Compound & Space group & Case & Method & Remark & E$_{f}$ [eV] \\
\hline
rhombohedral La$_{8}$PtAs$_{3}$Te$_{4}$ & R-3m, no. 166 & neutral interstitial tellurium, 32-atom supercell, elemental reference states & TM & doubtful: it includes the strain energy of another functional's geometry & -1.81 \\
cubic ScRhNiZn & F-43m, no. 216 & neutral scandium antisite on the zinc site, 32-atom supercell, elemental reference states & PET-MAD-S 1.6 (machine-learned potential) & - & -0.39 \\
tetragonal La$_{2}$Ni$_{2}$GeSi & P4mm, no. 99 & neutral germanium antisite on the silicon site, 24-atom supercell, elemental reference states & DFT (LDA) & doubtful: it includes the strain energy of another functional's geometry & 0.01 \\
orthorhombic CaZnIn & Pnma, no. 62 & neutral vacancy on the calcium sublattice, 24-atom supercell, elemental reference states & DFT-PBEsol & - & 2.38 \\
orthorhombic In$_{6}$P$_{2}$AsSb$_{3}$ & Pmm2, no. 25 & neutral vacancy on the antimony sublattice (site 3 of 3), 24-atom supercell, elemental reference states & MS-B86bl & doubtful: it includes the strain energy of another functional's geometry & 1.79 \\
orthorhombic CaMn$_{2}$NAs & Cmcm, no. 63 & neutral manganese antisite on the arsenic site, 30-atom supercell, elemental reference states & SevenNet-l3i5 (machine-learned potential) & doubtful & 1.94 \\
tetragonal Sr$_{5}$Si$_{2}$Bi & I4/mcm, no. 140 & neutral vacancy on the bismuth sublattice, 32-atom supercell, elemental reference states & SevenNet-0 (machine-learned potential) & - & 2.81 \\
triclinic Sn$_{5}$Ge$_{2}$Si$_{5}$ & P1, no. 1 & neutral germanium antisite on the tin site (site 2 of 5), 24-atom supercell, elemental reference states & hybrid DFT (HSE06) & doubtful: it includes the strain energy of another functional's geometry & -0.05 \\
tetragonal NaAgIn$_{2}$Te$_{4}$ & I-4, no. 82 & neutral vacancy on the sodium sublattice, 32-atom supercell, elemental reference states & SevenNet-l3i5 (machine-learned potential) & - & 1.57 \\
tetragonal AuCu$_{5}$Ga$_{2}$ & I4/mmm, no. 139 & neutral copper antisite on the gallium site, 32-atom supercell, elemental reference states & r2SCAN+SOC & doubtful: it includes the strain energy of another functional's geometry & 0.25 \\
tetragonal Al$_{4}$P$_{2}$AsSb & I-4, no. 82 & neutral aluminum antisite on the arsenic site, 40-atom supercell, elemental reference states & hybrid DFT (HSE06) & doubtful: it includes the strain energy of another functional's geometry & 3.86 \\
tetragonal Au$_{4}$Cu & I4/mmm, no. 139 & neutral vacancy on the gold sublattice (next to 12 Au), in the gold-rich limit, using a cell of 25 atoms & DFT (r2SCAN) & - & 0.45 \\